Task: estimate the ωB97M-V without VV10//ωB97X-D3(BJ) result for gaseous BiOF (name: fluorooxobismuth) (remark: not checked against measurements).
Answer: mean static electronic polarizability 6.23 Å³

Q: What does ωB97M-V without VV10//ωB97X-D3(BJ) give for gaseous TiH2F (name: fluorodihydridotitanium) (remark: not checked against measurements; an electronic state is unsure)?
A: The mean static electronic polarizability is 6.45 Å³.

Task: estimate the ωB97M-V without VV10//ωB97X-D3(BJ) result for gaseous GeH3(OH) (name: hydroxygermane) (remark: not checked against measurements).
Answer: mean static electronic polarizability 5.52 Å³

Q: What does ωB97M-V without VV10//ωB97X-D3(BJ) give for gaseous Au(N2) (name: (dinitrogen)gold) (remark: not checked against measurements)?
A: The mean static electronic polarizability is 7.42 Å³.

Q: What does ωB97M-V without VV10//ωB97X-D3(BJ) give for gaseous Hf(SiMe3)(OMe)3 (name: trimethoxo(trimethylsilyl)hafnium) (remark: not checked against measurements)?
A: The mean static electronic polarizability is 24.8 Å³.

Task: estimate the ωB97M-V without VV10//ωB97X-D3(BJ) result for gaseous AlEtCl (name: chloro(ethyl)aluminium) (remark: not checked against measurements).
Answer: mean static electronic polarizability 11.5 Å³

Task: estimate the ωB97M-V without VV10//ωB97X-D3(BJ) result for gaseous BH2(NMe3) (name: dihydrido(trimethylamine)boron) (remark: not checked against measurements).
Answer: mean static electronic polarizability 11.2 Å³

Task: estimate the ωB97M-V without VV10//ωB97X-D3(BJ) result for gaseous TiCl4(SMe2) (name: tetrachloro(dimethyl sulfide)titanium) (remark: not checked against measurements).
Answer: mean static electronic polarizability 21.5 Å³

Task: estimate the ωB97M-V without VV10//ωB97X-D3(BJ) result for gaseous AlH2(PH3) (name: dihydrido(phosphine)aluminium) (remark: not checked against measurements).
Answer: mean static electronic polarizability 12.0 Å³

Q: What does ωB97M-V without VV10//ωB97X-D3(BJ) give for gaseous SiF3O (name: trifluorosiloxy radical) (remark: not checked against measurements)?
A: The mean static electronic polarizability is 3.81 Å³.

Task: estimate the ωB97M-V without VV10//ωB97X-D3(BJ) result for gaseous SeH(iPr) (name: hydrido(isopropyl)selenium) (remark: not checked against measurements).
Answer: mean static electronic polarizability 10.2 Å³

Task: estimate the ωB97M-V without VV10//ωB97X-D3(BJ) result for gaseous Co(CO)2(NO)(N2) (name: dicarbonyl(dinitrogen)(nitrosyl)cobalt) (remark: not checked against measurements; spin-contaminated).
Answer: mean static electronic polarizability 13.6 Å³

Task: estimate the ωB97M-V without VV10//ωB97X-D3(BJ) result for gaseous C2H5I (name: iodoethane) (remark: not checked against measurements).
Answer: mean static electronic polarizability 9.26 Å³

Task: estimate the ωB97M-V without VV10//ωB97X-D3(BJ) result for gaseous HCS (name: thioformyl radical) (remark: not checked against measurements).
Answer: mean static electronic polarizability 4.98 Å³

Q: What does ωB97M-V without VV10//ωB97X-D3(BJ) give for gaseous CH3CF2 (name: 1,1-difluoroethyl radical) (remark: not checked against measurements)?
A: The mean static electronic polarizability is 4.38 Å³.

Q: What does ωB97M-V without VV10//ωB97X-D3(BJ) give for gaseous WCl5(OMe2) (name: pentachloro(dimethyl ether)tungsten) (remark: not checked against measurements)?
A: The mean static electronic polarizability is 22.6 Å³.

Q: What does ωB97M-V without VV10//ωB97X-D3(BJ) give for gaseous PtCl2 (name: platinum dichloride) (remark: not checked against measurements)?
A: The mean static electronic polarizability is 10.4 Å³.

Task: estimate the ωB97M-V without VV10//ωB97X-D3(BJ) result for gaseous Ir(iPr-amd)(CO) (name: carbonyl(N,N'-diisopropylacetamidinato)iridium) (remark: not checked against measurements).
Answer: mean static electronic polarizability 25.3 Å³

Q: What does ωB97M-V without VV10//ωB97X-D3(BJ) give for gaseous Sn(SH) (name: (sulfanyl)tin) (remark: not checked against measurements)?
A: The mean static electronic polarizability is 10.8 Å³.

Task: estimate the ωB97M-V without VV10//ωB97X-D3(BJ) result for gaseous ScHCl2 (name: dichlorohydridoscandium) (remark: not checked against measurements).
Answer: mean static electronic polarizability 9.67 Å³

Q: What does ωB97M-V without VV10//ωB97X-D3(BJ) give for gaseous InMe(O2CH) (name: (formato)(methyl)indium) (remark: not checked against measurements)?
A: The mean static electronic polarizability is 11.0 Å³.

Task: estimate the ωB97M-V without VV10//ωB97X-D3(BJ) result for gaseous MoHF5 (name: pentafluorohydridomolybdenum) (remark: not checked against measurements).
Answer: mean static electronic polarizability 7.04 Å³

Task: estimate the ωB97M-V without VV10//ωB97X-D3(BJ) result for gaseous RuH2Cl2 (name: dichlorodihydridoruthenium) (remark: not checked against measurements).
Answer: mean static electronic polarizability 10.6 Å³

Task: estimate the ωB97M-V without VV10//ωB97X-D3(BJ) result for gaseous Zr(MeCp)2Me (name: methylbis(methylcyclopentadienyl)zirconium) (remark: not checked against measurements).
Answer: mean static electronic polarizability 27.0 Å³